r²SCAN+rVV10 gives Cs2HgSiTe4 (space group P2/c) a volume per atom of 40.7 Å^3/atom.

DFT (r2SCAN) predicts that SrZn₂Si₂ (space group I4/mmm, tetragonal) has a volume per atom of 19.0 Å^3/atom.